Computed values

We ran optB86b-vdW on a sheet of InGaS2 (-1% biaxial strain in its plane) (remark: doubtful) and found that its ionisation energy is 6.79 eV.

We ran PBEsol on an atomically thin sheet of Cr$_{4}$S$_{3}$OBr$_{4}$ (remark: doubtful) and found that its ionisation energy is 5.55 eV.

We ran LDA on an atomically thin sheet of Bi$_{3}$SbSeSTe$_{4}$ (remark: doubtful) and found that its ionisation energy is 5.46 eV.

We ran optB86b-vdW on an atomically thin sheet of Hf$_{3}$SnS$_{8}$ and found that its ionisation energy is 6.59 eV.